Relaxed structures from a DFT study of the ligand transfer F* + TaCl5 → Cl* + TaFCl4, which hands Cl to a top La atom (originally bonded to 9 F) on LaF3(0001)

They can include metastable forms and reference structures, such as a clean host or a free molecule. Learned potentials proposed many of the starting structures, and made any amorphous part.

A slab (Cl5F81La27Ta), relaxed in r2SCAN+rVV10 with the first 24 atoms held:
114
Lattice="12.3864 0 0 6.1932 10.727 0 0 0 27.5" pbc="T T F"
F 9.851 0.834 6.003
F 6.738 0.966 6.004
F 1.99 1.778 6.003
F 3.66 4.408 6.004
F 12.938 4.535 6
F 8.18 5.353 6.004
F 9.845 7.982 6
F 6.738 8.114 6.003
F 14.376 8.937 6
F 10.323 3.577 6.57
F 16.513 7.152 6.57
F 10.322 10.725 6.57
F 0 0 7.025
F 6.193 3.575 7.03
F 12.386 7.151 7.018
La 8.314 2.275 7.205
La 4.007 2.389 7.205
La 12.455 2.486 7.204
La 14.505 5.848 7.205
La 10.198 5.968 7.205
La 6.259 6.062 7.205
La 8.312 9.424 7.204
La 16.392 9.543 7.204
La 12.455 9.638 7.205
F 8.255 0.003 8.014
F 2.071 3.576 8.009
F 8.255 7.147 8.012
F 2.272 0.903 8.439
F 5.832 1.149 8.408
F 10.472 1.524 8.419
F 8.483 4.474 8.414
F 12.036 4.737 8.407
F 4.272 5.101 8.404
F 14.647 8.055 8.406
F 5.835 8.305 8.409
F 10.474 8.664 8.4
F 8.097 2.157 9.607
F 12.685 2.403 9.61
F 4.015 2.643 9.613
F 14.31 5.714 9.608
F 6.47 5.925 9.599
F 10.194 6.203 9.604
F 8.125 9.267 9.6
F 12.657 9.53 9.619
F 16.363 9.782 9.601
F 4.108 0.006 10.371
F 10.341 3.564 10.393
F 16.515 7.163 10.353
La 6.174 1.147 10.829
La 10.293 1.21 10.849
La 12.394 4.72 10.84
La 4.102 4.811 10.82
La 8.31 4.774 10.84
La 6.195 8.296 10.824
La 10.281 8.371 10.822
La 14.498 8.368 10.834
F 6.2 10.719 10.824
La 2.093 1.222 10.885
F 12.392 7.158 10.897
F 6.192 3.575 10.954
F 8.247 0.008 11.274
F 2.088 3.581 11.31
F 8.256 7.141 11.259
F 5.902 6.035 12.042
F 4.209 2.081 12.075
F 12.17 2.355 12.074
F 8.462 2.608 12.065
F 10.438 5.684 12.063
F 14.641 6.193 12.066
F 16.651 9.285 12.058
F 12.045 9.602 12.092
F 8.418 9.779 12.064
F 4.059 4.485 13.248
F 12.754 4.741 13.231
F 10.054 8.03 13.219
F 14.284 8.705 13.225
F 10.162 0.895 13.258
F 6.497 1.251 13.254
F 8.075 5.042 13.261
F 6.544 8.331 13.256
F 1.94 1.407 13.432
F 10.35 3.583 13.668
F 16.478 7.171 13.658
F 4.109 -0.001 13.794
La 6.081 6.06 14.447
La 4.184 2.33 14.465
La 8.394 2.416 14.471
La 12.315 2.49 14.514
La 10.274 5.864 14.47
La 14.547 5.966 14.472
La 16.457 9.438 14.474
La 8.358 9.465 14.465
La 12.334 9.637 14.486
F 12.388 7.166 14.568
F 6.225 3.606 14.749
F 6.223 10.71 14.702
F 2.119 3.556 14.995
F 8.259 0.017 15.055
F 8.22 7.118 15.064
F 11.916 4.616 15.637
F 14.851 8.021 15.638
F 10.4 8.798 15.617
F 5.724 0.974 15.663
F 10.349 1.775 15.658
F 8.801 4.411 15.681
F 4.165 5.381 15.658
F 5.598 8.075 15.651
F 2.781 0.754 15.97
Cl 12.961 2.009 17.502
Cl 7.662 9.53 17.614
Cl 3.803 2.836 17.695
Ta 2.606 0.837 18.013
Cl 10.756 10.413 18.337
Cl 2.143 1.049 20.219

A slab (Cl5F81La27Ta), relaxed in r2SCAN+rVV10 with the first 24 atoms held:
114
Lattice="12.3864 0 0 6.1932 10.727 0 0 0 27.5" pbc="T T F"
F 9.851 0.834 6.003
F 6.738 0.966 6.004
F 1.99 1.778 6.003
F 3.66 4.408 6.004
F 12.938 4.535 6
F 8.18 5.353 6.004
F 9.845 7.982 6
F 6.738 8.114 6.003
F 14.376 8.937 6
F 10.323 3.577 6.57
F 16.513 7.152 6.57
F 10.322 10.725 6.57
F 0 0 7.025
F 6.193 3.575 7.03
F 12.386 7.151 7.018
La 8.314 2.275 7.205
La 4.007 2.389 7.205
La 12.455 2.486 7.204
La 14.505 5.848 7.205
La 10.198 5.968 7.205
La 6.259 6.062 7.205
La 8.312 9.424 7.204
La 16.392 9.543 7.204
La 12.455 9.638 7.205
F 8.253 0.005 8.001
F 2.071 3.575 8.005
F 8.253 7.147 8.006
F 2.267 0.894 8.411
F 5.832 1.159 8.44
F 10.474 1.518 8.422
F 8.469 4.463 8.425
F 12.035 4.753 8.399
F 4.281 5.099 8.412
F 14.634 8.051 8.389
F 5.838 8.318 8.42
F 10.487 8.649 8.399
F 8.121 2.135 9.629
F 12.674 2.45 9.594
F 3.987 2.624 9.614
F 14.339 5.72 9.602
F 6.466 5.95 9.617
F 10.16 6.172 9.611
F 8.174 9.252 9.608
F 12.662 9.568 9.62
F 16.3 9.758 9.598
F 16.526 7.173 10.41
F 10.314 10.72 10.43
F 10.326 3.557 10.455
F 6.194 10.72 10.602
F 12.387 7.154 10.727
La 2.083 1.227 10.822
La 10.279 1.183 10.846
La 12.393 4.729 10.816
La 4.096 4.806 10.828
La 6.219 8.306 10.838
La 10.285 8.349 10.817
La 14.482 8.364 10.798
La 6.19 1.143 10.882
F 6.182 3.57 10.866
La 8.296 4.768 10.861
F 2.09 3.579 11.223
F 8.247 7.128 11.246
F 8.241 0.009 11.283
F 4.281 2.085 12.095
F 12.136 2.251 12.057
F 8.361 2.619 12.115
F 10.503 5.725 12.088
F 5.879 5.964 12.093
F 14.582 6.227 12.065
F 16.753 9.382 12.056
F 12.073 9.515 12.107
F 8.302 9.839 12.087
F 14.399 8.859 13.145
F 12.91 4.523 13.15
F 9.866 8.028 13.166
F 10.1 0.944 13.293
F 1.979 1.572 13.255
F 3.9 4.446 13.281
F 8.099 5.105 13.299
F 6.543 8.267 13.284
F 6.481 1.153 13.467
F 10.391 3.639 13.712
F 16.441 7.176 13.691
F 10.38 10.635 13.857
F 12.402 7.128 14.039
La 16.445 9.455 14.444
La 4.058 2.259 14.474
La 8.438 2.462 14.539
La 12.363 2.488 14.452
La 14.492 5.879 14.467
La 10.242 5.974 14.498
La 6.058 6.068 14.492
La 8.367 9.497 14.474
La 12.478 9.491 14.499
F 6.2 10.716 14.545
F 6.17 3.567 14.72
F 8.297 0.048 15.115
F 2.1 3.518 15.155
F 8.156 7.164 15.177
F 12.106 4.835 15.529
F 14.546 8.043 15.509
F 10.552 8.468 15.541
F 2.475 0.8 15.642
F 10.493 1.845 15.7
F 8.839 4.482 15.712
F 4.13 5.443 15.689
F 5.548 8.14 15.691
F 5.484 0.733 16.003
Cl 7.604 2.128 17.545
Cl 4.358 2.836 17.619
Cl 13.033 9.619 17.784
Ta 5.622 0.883 18.042
Cl 9.882 10.387 18.289
Cl 5.95 1.205 20.259

A slab (Cl5F81La27Ta), relaxed in r2SCAN+rVV10 with the first 24 atoms held:
114
Lattice="12.3864 0 0 6.1932 10.727 0 0 0 27.5" pbc="T T F"
F 9.851 0.834 6.003
F 6.738 0.966 6.004
F 1.99 1.778 6.003
F 3.66 4.408 6.004
F 12.938 4.535 6
F 8.18 5.353 6.004
F 9.845 7.982 6
F 6.738 8.114 6.003
F 14.376 8.937 6
F 10.323 3.577 6.57
F 16.513 7.152 6.57
F 10.322 10.725 6.57
F 0 0 7.025
F 6.193 3.575 7.03
F 12.386 7.151 7.018
La 8.314 2.275 7.205
La 4.007 2.389 7.205
La 12.455 2.486 7.204
La 14.505 5.848 7.205
La 10.198 5.968 7.205
La 6.259 6.062 7.205
La 8.312 9.424 7.204
La 16.392 9.543 7.204
La 12.455 9.638 7.205
F 14.445 3.581 8.013
F 8.263 7.15 8.011
F 14.451 10.722 8.016
F 2.253 0.903 8.399
F 5.834 1.153 8.414
F 10.478 1.49 8.398
F 8.463 4.483 8.387
F 12.036 4.733 8.402
F 4.276 5.076 8.432
F 14.664 8.056 8.403
F 5.845 8.327 8.411
F 10.458 8.683 8.416
F 8.154 2.125 9.591
F 12.648 2.387 9.611
F 3.933 2.592 9.611
F 14.289 5.758 9.627
F 6.486 6.016 9.602
F 10.219 6.21 9.601
F 8.122 9.317 9.617
F 12.638 9.499 9.61
F 16.383 9.746 9.653
F 10.306 3.575 10.336
F 4.117 0.028 10.441
F 4.154 7.119 10.369
F 6.204 3.585 10.618
F 12.35 0.002 10.819
La 2.074 1.209 10.82
La 6.201 1.164 10.829
La 10.266 1.231 10.815
La 12.362 4.723 10.819
La 8.288 4.799 10.777
La 14.51 8.339 10.833
La 4.098 4.757 10.868
La 6.193 8.298 10.851
La 10.29 8.385 10.851
F 12.395 7.145 10.959
F 14.428 3.61 11.232
F 8.276 7.161 11.217
F 14.442 10.694 11.183
F 10.459 5.651 12.049
F 4.387 2.29 12.089
F 12.033 2.45 12.086
F 8.334 2.683 12.055
F 5.886 5.876 12.093
F 14.735 6.239 12.116
F 12.044 9.56 12.082
F 8.365 9.789 12.096
F 16.651 9.066 12.196
F 9.81 0.786 13.143
F 2.003 1.83 13.133
F 8.214 5.231 13.149
F 6.652 0.999 13.197
F 12.676 4.863 13.301
F 10.153 8.046 13.308
F 6.671 8.051 13.266
F 14.232 8.547 13.295
F 3.877 4.599 13.409
F 4.016 0.101 13.73
F 12.364 0.087 13.833
F 10.28 3.444 13.787
F 6.247 3.508 14.141
F 4.333 7.084 14.31
La 10.3 5.776 14.438
La 8.311 2.257 14.456
La 3.994 2.372 14.487
La 12.422 2.444 14.491
La 6.378 5.899 14.469
La 14.493 6.135 14.486
La 8.228 9.517 14.513
La 12.215 9.662 14.474
La 16.496 9.572 14.57
F 12.314 7.171 14.816
F 14.417 3.76 15.111
F 8.342 7.11 15.168
F 14.363 10.693 15.181
F 1.985 1.001 15.5
F 10.539 1.304 15.532
F 8.458 4.433 15.516
F 5.696 1.115 15.568
F 11.721 4.429 15.729
F 14.876 8.121 15.717
F 6.111 8.975 15.67
F 10.295 9.147 15.732
F 4.651 4.523 15.929
Cl 5.878 6.536 17.555
Cl 15.008 5.715 17.675
Cl 3.5 2.519 17.772
Cl 6.653 3.346 17.875
Ta 4.66 4.536 17.967
Cl 4.597 4.755 20.218

A slab (Cl5F81La27Ta), relaxed in r2SCAN+rVV10 with the first 24 atoms held:
114
Lattice="12.3864 0 0 6.1932 10.727 0 0 0 27.5" pbc="T T F"
F 9.851 0.834 6.003
F 6.738 0.966 6.004
F 1.99 1.778 6.003
F 3.66 4.408 6.004
F 12.938 4.535 6
F 8.18 5.353 6.004
F 9.845 7.982 6
F 6.738 8.114 6.003
F 14.376 8.937 6
F 10.323 3.577 6.57
F 16.513 7.152 6.57
F 10.322 10.725 6.57
F 0 0 7.025
F 6.193 3.575 7.03
F 12.386 7.151 7.018
La 8.314 2.275 7.205
La 4.007 2.389 7.205
La 12.455 2.486 7.204
La 14.505 5.848 7.205
La 10.198 5.968 7.205
La 6.259 6.062 7.205
La 8.312 9.424 7.204
La 16.392 9.543 7.204
La 12.455 9.638 7.205
F 8.255 0.003 8.015
F 2.071 3.576 8.011
F 8.255 7.147 8.013
F 2.273 0.903 8.439
F 5.832 1.148 8.409
F 10.471 1.523 8.418
F 8.483 4.474 8.414
F 12.036 4.735 8.407
F 4.271 5.101 8.404
F 14.648 8.056 8.406
F 5.836 8.304 8.408
F 10.473 8.665 8.4
F 8.096 2.158 9.607
F 12.685 2.399 9.611
F 4.017 2.644 9.614
F 14.306 5.718 9.609
F 6.47 5.924 9.599
F 10.197 6.205 9.605
F 8.122 9.27 9.601
F 12.656 9.526 9.62
F 16.368 9.783 9.602
F 16.515 7.162 10.35
F 4.109 0.007 10.37
F 10.34 3.564 10.389
La 6.174 1.147 10.83
La 10.293 1.211 10.848
La 12.392 4.72 10.841
La 4.103 4.81 10.821
La 8.31 4.774 10.84
La 6.194 8.295 10.823
La 10.282 8.373 10.822
La 14.499 8.366 10.835
F 6.2 10.719 10.839
La 2.093 1.222 10.884
F 12.391 7.158 10.911
F 6.192 3.575 10.958
F 8.247 0.006 11.275
F 2.087 3.582 11.309
F 8.257 7.142 11.261
F 5.903 6.038 12.04
F 4.206 2.082 12.076
F 12.17 2.364 12.074
F 8.466 2.605 12.064
F 10.431 5.68 12.062
F 14.648 6.188 12.066
F 16.644 9.28 12.059
F 12.047 9.61 12.092
F 8.426 9.776 12.064
F 4.066 4.485 13.249
F 12.744 4.756 13.235
F 10.072 8.031 13.223
F 14.276 8.687 13.23
F 10.17 0.894 13.258
F 6.494 1.258 13.254
F 8.072 5.035 13.261
F 6.543 8.335 13.254
F 1.937 1.405 13.432
F 10.35 3.58 13.667
F 16.481 7.171 13.656
F 4.108 0.003 13.793
La 6.083 6.059 14.444
La 4.184 2.331 14.466
La 8.392 2.416 14.47
La 12.312 2.487 14.515
La 10.278 5.86 14.468
La 14.55 5.971 14.472
La 16.46 9.437 14.473
La 8.357 9.466 14.464
La 12.328 9.635 14.485
F 12.388 7.166 14.597
F 6.224 10.71 14.709
F 6.224 3.606 14.758
F 8.258 0.014 15.045
F 2.116 3.559 14.989
F 8.224 7.117 15.054
F 11.908 4.605 15.642
F 14.866 8.021 15.644
F 5.603 8.074 15.648
F 10.393 8.809 15.622
F 5.722 0.97 15.664
F 10.345 1.771 15.658
F 8.802 4.411 15.68
F 4.166 5.382 15.657
F 2.775 0.753 15.97
Cl 12.953 2.001 17.503
Cl 7.661 9.522 17.61
Cl 3.791 2.832 17.699
Ta 2.598 0.831 18.014
Cl 10.751 10.413 18.343
Cl 2.132 1.035 20.221

A slab (Cl5F81La27Ta), relaxed in r2SCAN+rVV10 with the first 24 atoms held:
114
Lattice="12.3864 0 0 6.1932 10.727 0 0 0 27.5" pbc="T T F"
F 9.851 0.834 6.003
F 6.738 0.966 6.004
F 1.99 1.778 6.003
F 3.66 4.408 6.004
F 12.938 4.535 6
F 8.18 5.353 6.004
F 9.845 7.982 6
F 6.738 8.114 6.003
F 14.376 8.937 6
F 10.323 3.577 6.57
F 16.513 7.152 6.57
F 10.322 10.725 6.57
F 0 0 7.025
F 6.193 3.575 7.03
F 12.386 7.151 7.018
La 8.314 2.275 7.205
La 4.007 2.389 7.205
La 12.455 2.486 7.204
La 14.505 5.848 7.205
La 10.198 5.968 7.205
La 6.259 6.062 7.205
La 8.312 9.424 7.204
La 16.392 9.543 7.204
La 12.455 9.638 7.205
F 14.449 3.579 8.005
F 8.26 7.15 8.007
F 14.45 10.723 8.002
F 2.259 0.893 8.401
F 5.834 1.158 8.422
F 10.482 1.502 8.391
F 8.458 4.474 8.42
F 12.028 4.737 8.408
F 4.283 5.094 8.411
F 14.654 8.048 8.437
F 5.84 8.329 8.401
F 10.481 8.672 8.421
F 8.167 2.091 9.598
F 12.65 2.404 9.6
F 3.934 2.601 9.595
F 14.315 5.715 9.613
F 6.477 6.023 9.61
F 10.192 6.2 9.615
F 8.151 9.288 9.61
F 12.671 9.542 9.627
F 16.35 9.759 9.62
F 4.143 0.009 10.449
F 10.3 3.576 10.404
F 4.135 7.15 10.427
F 6.197 3.58 10.625
F 12.384 -0.001 10.741
La 2.096 1.216 10.818
La 6.219 1.158 10.846
La 10.288 1.211 10.799
La 12.371 4.719 10.826
La 4.088 4.769 10.822
La 8.279 4.806 10.837
La 6.205 8.306 10.819
F 12.397 7.145 10.862
La 10.301 8.374 10.859
La 14.494 8.366 10.882
F 14.435 3.594 11.224
F 8.281 7.154 11.246
F 14.452 10.71 11.285
F 4.36 2.22 12.058
F 12.086 2.369 12.063
F 8.284 2.665 12.057
F 10.477 5.686 12.091
F 5.899 5.858 12.088
F 14.632 6.24 12.093
F 16.688 9.27 12.109
F 12.131 9.505 12.112
F 8.376 9.809 12.088
F 9.916 0.89 13.148
F 2.007 1.758 13.156
F 6.69 8.115 13.169
F 6.526 1.121 13.288
F 3.835 4.497 13.251
F 12.778 4.73 13.279
F 8.146 5.116 13.278
F 10.108 8.036 13.297
F 14.34 8.609 13.462
F 4.047 0.025 13.712
F 10.333 3.504 13.691
F 16.563 7.242 13.859
F 0.015 0.026 14.067
La 8.361 2.361 14.445
La 4.047 2.311 14.455
La 12.426 2.464 14.464
F 6.198 3.587 14.536
La 10.292 5.792 14.49
La 14.592 5.955 14.473
La 6.172 6.074 14.475
La 8.292 9.46 14.499
La 16.511 9.63 14.498
La 12.233 9.651 14.536
F 12.406 7.135 14.718
F 8.201 0.006 15.112
F 14.476 3.631 15.155
F 8.298 7.06 15.177
F 2.175 0.908 15.537
F 10.526 1.439 15.515
F 5.964 8.466 15.547
F 4.262 5.308 15.637
F 5.554 1.019 15.695
F 8.747 4.315 15.685
F 11.798 4.436 15.688
F 10.285 8.985 15.709
F 15.2 7.954 16
Cl 12.938 9.098 17.544
Cl 13.94 5.932 17.619
Cl 16.126 10.047 17.777
Ta 15.005 8.001 18.04
Cl 4.642 6.933 18.286
Cl 14.565 8.13 20.257

A slab (Cl5F81La27Ta), relaxed in r2SCAN+rVV10 with the first 24 atoms held:
114
Lattice="12.3864 0 0 6.1932 10.727 0 0 0 27.5" pbc="T T F"
F 9.851 0.834 6.003
F 6.738 0.966 6.004
F 1.99 1.778 6.003
F 3.66 4.408 6.004
F 12.938 4.535 6
F 8.18 5.353 6.004
F 9.845 7.982 6
F 6.738 8.114 6.003
F 14.376 8.937 6
F 10.323 3.577 6.57
F 16.513 7.152 6.57
F 10.322 10.725 6.57
F 0 0 7.025
F 6.193 3.575 7.03
F 12.386 7.151 7.018
La 8.314 2.275 7.205
La 4.007 2.389 7.205
La 12.455 2.486 7.204
La 14.505 5.848 7.205
La 10.198 5.968 7.205
La 6.259 6.062 7.205
La 8.312 9.424 7.204
La 16.392 9.543 7.204
La 12.455 9.638 7.205
F 14.449 3.581 8.011
F 8.262 7.154 8.016
F 14.448 10.719 8.012
F 2.251 0.897 8.411
F 5.852 1.166 8.432
F 10.478 1.499 8.399
F 8.47 4.476 8.414
F 12.025 4.717 8.416
F 4.273 5.088 8.387
F 14.656 8.057 8.402
F 5.857 8.329 8.398
F 10.464 8.672 8.404
F 8.176 2.109 9.611
F 12.643 2.377 9.617
F 3.93 2.609 9.603
F 14.287 5.745 9.602
F 6.469 6.001 9.592
F 10.226 6.195 9.61
F 12.642 9.497 9.626
F 16.381 9.759 9.611
F 8.141 9.314 9.653
F 4.137 7.137 10.339
F 4.144 0.038 10.371
F 10.303 3.551 10.442
F 6.18 3.58 10.612
La 10.302 1.191 10.82
La 4.087 4.778 10.778
La 8.277 4.789 10.829
La 6.188 8.277 10.815
La 14.501 8.344 10.82
La 10.296 8.396 10.834
F 6.209 10.695 10.815
La 2.103 1.215 10.851
La 6.219 1.17 10.868
La 12.367 4.719 10.851
F 12.387 7.163 10.956
F 14.433 3.588 11.218
F 8.291 7.16 11.185
F 14.433 10.69 11.232
F 14.647 6.232 12.05
F 4.357 2.164 12.093
F 12.114 2.348 12.095
F 8.206 2.654 12.089
F 10.472 5.653 12.081
F 5.899 5.871 12.056
F 16.636 9.198 12.085
F 12.005 9.639 12.116
F 8.594 9.887 12.195
F 9.8 0.821 13.133
F 6.8 8.101 13.143
F 3.75 4.498 13.151
F 8.197 5.258 13.199
F 2.079 1.753 13.264
F 12.725 4.771 13.308
F 10.254 8.053 13.298
F 14.224 8.546 13.302
F 6.466 1.058 13.407
F 10.292 3.426 13.728
F 4.264 7.181 13.783
F 18.516 10.663 13.832
F 6.224 3.656 14.147
F 4.084 0.21 14.303
La 14.62 6.033 14.438
La 8.336 2.273 14.488
La 12.418 2.366 14.513
La 4.088 2.572 14.47
La 10.3 5.745 14.474
La 6.275 6.07 14.456
La 12.213 9.485 14.487
La 16.445 9.536 14.49
La 8.236 9.499 14.569
F 12.405 7.08 14.817
F 14.309 10.604 15.11
F 14.445 3.67 15.167
F 8.332 7.092 15.18
F 10.528 1.218 15.5
F 4.317 5.114 15.518
F 5.988 8.473 15.531
F 8.578 4.373 15.57
F 1.56 0.805 15.668
F 11.705 4.34 15.733
F 15.079 7.937 15.729
F 10.301 8.828 15.719
F 6.142 1.756 15.927
Cl 3.787 1.816 17.555
Cl 12.325 10.133 17.68
Cl 8.456 1.768 17.771
Cl 6.158 4.082 17.869
Ta 6.128 1.761 17.966
Cl 5.97 1.605 20.218
